Computed values

Crystal, Symmetry, Functional, ΔE(VB1–VB2) [eV]
NaBa4Sb3O12, Im-3m, DFT (r2SCAN), 0.00